r2SCAN+rVV10 predicts that polar orthorhombic HfO$_{2}$ (Pca2₁) with N on 3.12% of anion sites, charge-compensated by vacancies on 1.56% of O sites ((001)-oriented film, -2% biaxial strain, Hf$_{32}$O$_{61}$N$_{2}$ supercell) (remark: not checked against measurements) has a ⟨ε^S⟩, static relative permittivity of 19.5, a clamped out-of-plane dielectric constant of the film (static) of 20.9, an ε$_{∞}$ (mean) of 4.82, a static k value along the long a-axis at fixed strain of 17.5, an ε$_{22}$(0), electronic plus ionic, at fixed strain of 20.0 and a static dielectric constant along the polar c axis at fixed strain of 20.9. PBEsol ΔSCF on r2SCAN+rVV10 geometries predicts that a Zr atom (in C7H12NZr; bonded to H, N and 5 C, and to 2 O of the surface) of the adsorbed product of the step O-Zr(C5H5)(NMe2)2* → O-ZrH(C5H5)(NMe2)* + MeN=CH2 (earlier: ZrCp(NMe2)3 binds at O-H and loses NMe2 as HNMe2) on hydroxylated ($\bar{1}$11) face of monoclinic-phase ZrO$_{2}$ bearing 4.5 bridging OH groups per square nanometer (surface concentration Γ = 0.75 nm⁻²) (remark: not checked against measurements; the product may have lower forms; less sure for a transition metal in a compound) has a core-electron binding-energy shift, Zr 3d5/2, relative to Zr bonded to 3 N and 5 C in ZrCp(NMe2)3 gas of -0.02 eV. PBEsol ΔSCF on r2SCAN+rVV10 geometries predicts that a C atom (in C12H33HfN4; bonded to 3 H and C; one of 4 alike) of reacted Hf(NEtMe)4 (turned into C12H33HfN4 (with H from the slab, on O)) on β-Si$_{3}$N$_{4}$ (0001) facet functionalized with OH at 6.0/nm² and NH at 6.0/nm² (surface concentration Γ = 0.67 nm⁻²) (remark: its lab check passed, but had no case like this; the surface is metastable, as it has a lower form; other products may be lower) has a C 1s binding energy (referenced to the vacuum level of the adsorbate-free surface, calibrated to one measured line) of 290.42 eV. r2SCAN meta-GGA predicts that a nearest-neighbor B$_\text{Si}$–Mn$_\text{i}$ pair in elemental silicon (charge 0, Cs but nearly C3v symmetry, local vibrational mode: the 2nd highest of 3) (remark: less sure, as it changed much in a smaller cell) has a ¹¹B→¹⁰B isotope shift of the harmonic frequency for the defect's B atom of 17.5 1/cm and a harmonic frequency shift on substituting ³⁰Si for ²⁸Si at a neighboring site 2.13 Å from the defect B atom of -2.4 1/cm. rev-vdW-DF2 predicts that the reaction Ti(N(CH3)2)4* → Ti(CH3NCH2)(N(CH3)2)3* + H* on Si-terminated C54-TiSi2(111) precovered with 3.9 N(CH3)2 per nm² (slab cell with a surface area of 1.82 nm²) (remark: this method missed its lab check on clean surfaces' barriers; the search may have missed a lower arrangement of the layer) has a transition-state energy relative to the adsorbed reactant of 1.60 eV and a transition-state level on the energy profile, with the gas-phase reactant as zero of 1.00 eV. r2SCAN with semicore states gives an O atom (bonded to 4 In at 2.12 to 2.25 Å) in amorphous In$_{2}$O$_{3}$ (no defects, quench #7) (remark: such values missed their lab check; a learned potential made the glass) a nuclear quadrupole coupling constant C_Q of ¹⁷O of 1.34 MHz. HISS gives interstitial Ag in α-Al2O3 (space group R-3c) (net spin 1 μB at charge +2 and 0 μB at charge +1) (remark: the same atoms are lower as another defect; this method missed its lab check) a double donor level (2+/+) above E$_{v}$ of 2.46 eV and a double donor level (2+/+) below E$_{c}$ of 6.99 eV. rev-vdW-DF2 gives monolayer H-WTe$_{2}$ on a polar CuInP$_{2}$S$_{6}$ monolayer (√3×√3 on 1×1 cells, rotated by 30°, the polar layer strained to fit, the polar layer's dipole towards H-WTe2, which lies on its side with the Cu) (remark: not checked against measurements) a vacuum-to-vacuum electrostatic potential step (top minus bottom) of 0.582 V. r2SCAN meta-GGA gives Sc diffusion via vacancies in zirconium boride (space group P6/mmm) (Zr-site substitutional–vacancy pair, vacancy also on the Zr site) a net atomic charge of Sc from Bader analysis, lowest-energy state of 1.57 e, a Sc magnetic moment in the lowest-energy configuration of 0 μ_B, a ground-state relaxation volume of -4.4 Å^3, a shortest Sc-B distance in the lowest-energy state of 2.53 Å and a shortest Sc-Zr distance in the lowest-energy state of 3.16 Å. DD-PBE0 on HSE06 geometries gives Hg$_\text{Si}$ in 4H-carborundum (4H polytype, charge 0, spin 1, on the hexagonal site of Si, about Cs symmetry, nucleus: Hg with 4 C at 2.12 to 2.21 Å, part of the defect, 2.21 Å from the atom with the most spin) a site spin magnetisation (Voronoi-cell integration) of 0.210 electrons. PBEsol at r2SCAN's lattice predicts that a nearest-neighbor P$_\text{In}$–V$_\text{In}$ pair in indium monophosphide (Cs geometry, charge q = -1) (remark: further local modes may be missing) has a length of the defect's shortest phosphorus–phosphorus bond in a supercell of 64 sites with one k-point of 2.202 Å. r2SCAN+rVV10 with HSE06 band edges predicts that P$_\text{Mg}$ in MgZnSe$_{2}$ (magnesium zinc selenide) (space group P$\bar{4}$m2) (alloy with an ordered atomic arrangement) has a most positive thermodynamically stable charge state of 3 e and a lowest stable charge state of -1 e.